Computed values

hexagonal GaTe [P63/mmc], Ge substituting for Te, 1 in 16 | r²SCAN+D3(BJ) | cell parameter a 4.080 Å | length of lattice vector c 16.69 Å | mean dopant–neighbour distance over the 3 closest atoms 2.397 Å | relative variation of the volume per atom -1.316 %
hcp ruthenium metal, Ag substitutional, doped with 4.17% silver | r²SCAN | cell parameter a 2.710 Å | length of lattice vector c 4.282 Å | mean dopant–neighbour distance over the 12 closest atoms 2.722 Å | relative variation of the volume per atom 0.947 %